Calculated properties

[r²SCAN molecular dynamics] SiO₂(101) (α-cristobalite) with 4.9 single silanols/nm², post-modified with 0.6 HCl/nm², recoil ejection of SiCl from the surface, SiCl launched as a whole along the outward normal, its Si having 3 bonds to surface O and lying 3.51 Å below the outermost atom, 1.63 nm² surface cell, T = 0 K (remark: not checked against measurements; a weaker kick already tears the group apart; the threshold for a recoil of one of its atoms alone could be quite different): threshold recoil energy Eth = 40.4 eV, ratio of the recoil energy threshold to the removal energy with atoms held fixed = 2.54
[r²SCAN molecular dynamics] initially clean Al(111) surface with Cl at a coverage of 4.8 × 10¹⁴ cm⁻², recoil ejection of AlCl from the surface, kick along the outward normal to the group fragment of 1 Al and 1 Cl as a whole with ligands that it shared with its neighbours, which has 9 Al-Al and 1 Cl-Al bonds to the surface and whose Al lies 5.60 Å below the highest atom, 0.83 nm² cell at 0 K (remark: this method missed its lab check on differences between elements' cohesive energies; a weaker kick already tears the group apart; it passes close to another atom; the threshold for a recoil of one of its atoms alone could be quite different): threshold recoil energy for ejection of Al as Al₂Cl₄ = 4.93 eV
[r²SCAN molecular dynamics] H/Si(100)-(2×1) (1 H per dimer atom, then H → I at 1.7 nm⁻²), recoil ejection of SiI from the surface, center-of-mass impulse on SiI along the outward normal, with its Si atom 2.28 Å below the highest atom and 3 Si-Si bonds to the substrate, cell area 1.18 nm², T = 0 K (remark: this method missed its lab check on differences between elements' cohesive energies; a weaker kick already tears the group apart; the threshold for a recoil of one of its atoms alone could be quite different): threshold recoil energy (at which the Si leaves as Si) = 30.4 eV
[r²SCAN molecular dynamics] hydroxylated monoclinic HfO2(-111), with 2.3 terminal OH, 2.3 bridging OH and 2.3 H2O per nm², recoil ejection of Hf from the surface, Hf atom 2.31 Å below the topmost atom, with 6 Hf-O bonds to the surface, recoil along the outward surface normal, 1.31 nm² cell, 0 K (remark: not checked against measurements; may be off, as the trajectory didn't conserve energy well; it passes close to another atom; a weaker kick sends it skimming sideways, and might free it in the end): threshold recoil energy for ejection of Hf as HfO(OH)₂ = 20.3 eV